When cyclo[CCCH2CH2CCHCH2CH](ads) on Ir(100) is calculated with rev-vdW-DF2 (remark: this method missed its lab check), the formation energy (against CH4(g) and H2(g)) is 6.25 eV. When a Si dangling bond (backed by one Ge, one O and one Si) near the interface of HfO2/SiO2 on Si0.5Ge0.5(001) strained to Si (0.7 Å into the Si0.5Ge0.5 from interface 1, the upper (001) face of Si0.5Ge0.5 against SiO2, total charge 0, reaction: among the atoms of Si• + H2S, a step that breaks Ge-Si, Hf-S and S-H and forms Si-H and Si-S) is calculated with r2SCAN (remark: one path at one site in one model; not checked against measurements), the energy of the initial state relative to the neutral dangling bond alone and H2S in the gas is -0.99 eV and the energy of the final state relative to the neutral dangling bond alone and H2S in the gas is -0.94 eV. When the exit-channel complex of the gas-phase AlF3 + SiCl(CH3)3 → AlClF2 + SiF(CH3)3 ligand exchange (singlet) is calculated with PW6B95-D3(BJ)//ωB97X-D3(BJ) (remark: not checked against measurements), the enthalpy at 298 K relative to the separated reactants is -122.5 kJ/mol. When the Al–vacancy complex (Al(Si)–V(C)) in 3C-SiC (3C polytype, charge 0, spin 1/2, about Cs symmetry, nucleus: Al with 3 C at 1.96 to 1.97 Å, part of the defect, 3.1 Å from the atom with the most spin) is calculated with HSE06 (remark: the isotropic part lacks core polarization), the principal ²⁷Al hyperfine value (smallest in size) is -11.3 MHz, the principal ²⁷Al hyperfine value (middle in size) is -14.2 MHz and the principal ²⁷Al hyperfine value (largest in size) is -16.2 MHz. When phosphorus occupying an indium lattice site near the interface of Al2O3 on In-terminated InP(001) (0.9 Å into the InP from interface 1, the upper cation-terminated (001) face of InP against Al2O3, at a site bonded to 2 O + 2 P) is calculated with HSE06 (remark: one site in one model; one charge is only metastable; includes a wider rearrangement of the stack; not converged with the cell's size; this method missed its lab check), the transition level above valence band of amorphous Al2O3 (-1/-2) is 3.62 eV and the transition level below conduction band of amorphous Al2O3 (-1/-2) is 1.82 eV. When (0001)-oriented wurtzite AlN between short-circuited (110)-oriented RhAl electrodes (8 cation planes thick, CsCl-type RhAl strained to fit the film, abrupt single-domain model, polarized from bottom to top, with one N vacancy in the outermost layer at the top interface, one per 83 Å², neutral cell, planes counted from the interface that the polarization points away from) is calculated with r²SCAN+rVV10 (remark: not checked against measurements; the electrode is strained by up to 6.4%), the density of states at the Fermi level in cation plane 7 is 0.0050 per eV per cation and the density of states at the Fermi level in cation plane 8 is 0.017 per eV per cation. We ran PBEsol on HSE06 geometries on F on O's site next to Ga on Hf's site in HfZrO4 (Pc) (polar orthorhombic phase, Hf and Zr in alternate (001) planes, charge -1, spin 1/2, on the O site with 2 Hf and 1 Zr at a mean 2.11 Å, about C1 symmetry, nucleus: Hf with 7 O at 2.04 to 2.26 Å, 3.5 Å from the atom with the most spin) (remark: this charge is never the stable one) and found that its net spin on the atom (in its Voronoi cell) is 0.007 electrons. When a freestanding 0.43 nm thick membrane with (11-20) surface orientation, made of IrAl3 (P6_3/mmc, #194) (2 atomic layers, 300 K, current along [0001]) is calculated with r2SCAN (remark: not checked against measurements), the ballistic conductance per width is 3.09 G₀/nm, the ballistic conductance per cross-sectional area is 0.560 ×10¹⁵ S/m², the ratio to the bulk's ballistic conductance per area is 1.68 and the ratio to the bulk's conductivity (at the same constant relaxation time) is 1.72.